We ran HSE06 on a cubic O$_8$SnZr$_3$(211) slab in P$\bar{4}$3m, cubic (outermost layer O (out of ZrSnO$_2$), subsurface O, half a layer of O and 2 Zr, from the bulk band edges) and found that its IP is 8.7 eV.
When a randomly substituted solid solution of Cu$_{0.9}$Ag$_{0.1}$GaTe$_2$ in I$\bar{4}$2d, tetragonal is calculated with r2SCAN+rVV10, the formation enthalpy is -0.3 eV/atom.
We ran r2SCAN+rVV10 on an orthorhombic BaCu$_2$Te$_2$(100) slab in Pnma, orthorhombic (outermost layer Ba, subsurface Te) and found that its outward relaxation of surface Ba atoms relative to the slab center is -0.63 Å.
We ran HSE06 on a monoclinic Ba$_6$S$_3$Se$_2$Te(11$\bar{2}$) slab in C2/m, monoclinic (outermost layer Ba, subsurface Ba$_4$TeSe$_2$S$_3$, from the bulk band edges) and found that its IP is 4.6 eV.
When a Bi-site vacancy ($\mathrm{V_{Bi}}$) in kyawthuite (BiO$_4$Sb) is calculated with HSE06, the acceptor ionization energy (0/-) is 1.47 eV, the acceptor level (0/-) below E$_c$ is 2.83 eV, the transition level (-/3-) above E$_v$ is 1.69 eV and the transition level (-/3-) below E$_c$ is 2.60 eV.
When a neutral Ag-site vacancy ($\mathrm{V_{Ag}}$) in 3R-AgAlO$_2$ (Ag-rich) is calculated with r2SCAN, the formation energy is 1.4 eV.
We ran r2SCAN with HSE06 band edges on a Mn atom occupying a Si lattice site ($\mathrm{Mn_{Si}}$) in orthorhombic N$_2$OSi$_2$ in Cmc2$_1$, orthorhombic (Δμ at the growth limit of lowest defect ΔH$_f$) (remark: further charges may be stable) and found that its formation energy at the VBM for charge state +1 is 1.42 eV, its formation energy at the VBM for charge state 0 is 2.98 eV, its formation energy at the VBM for charge state -1 is 5.64 eV, its formation energy at the VBM for charge state -2 is 9.79 eV and its formation energy at the VBM for charge state -3 is 16.51 eV.
We ran r2SCAN+rVV10 on a wurtzite AsIn(10$\bar{1}$0) slab in P6$_3$mc, hexagonal (outermost layer AsIn, subsurface AsIn) and found that its outward relaxation of surface In atoms relative to the slab center is -0.56 Å and its outward relaxation of surface As atoms relative to the slab center is 0.30 Å.
When a γ-N$_4$Si$_3$(100) slab in Fd$\bar{3}$m, cubic (outermost layer half a layer of Si, subsurface Si$_2$N$_4$) is calculated with r2SCAN, the occupied surface-state level above the bulk VBM is 0.54 eV, the surface LUMO depth below the bulk conduction band minimum is 3.14 eV and the isotropic surface stress f (tensile positive) is 0.9 N/m.
We ran r2SCAN+rVV10 with HSE06 band edges on a N atom occupying a S lattice site ($\mathrm{N_{S}}$) in orthorhombic Ba$_4$S$_3$Se in Cmmm, orthorhombic (Wyckoff position 2d (0, 0, 0.5)) and found that its full width at half maximum of the emission band at 300 K for hole capture at charge -1 is 0.42 eV.
We ran HSE06 on F on O's site in wurtzite BeO in P63mc and found that its metastable donor level (+/0) above E$_v$ is 8.22 eV, its metastable donor ionization energy (+/0) is 1.35 eV, its metastable acceptor ionization energy (0/-) is 7.39 eV, its metastable acceptor level (0/-) below E$_c$ is 2.19 eV, its metastable double acceptor level (-/2-) above E$_v$ is 9.42 eV and its metastable double acceptor level (-/2-) below E$_c$ is 0.15 eV.
We ran r2SCAN with HSE06 band edges on an O-site vacancy ($\mathrm{V_{O}}$) in orthorhombic LuMoNa$_2$O$_8$P in Ibca, orthorhombic (16f site at (0.24, 0.01, 0.57)) (remark: further charges may be stable) and found that its transition level (2+/0) above E$_v$ is 3.58 eV and its transition level (2+/0) below E$_c$ is 2.13 eV.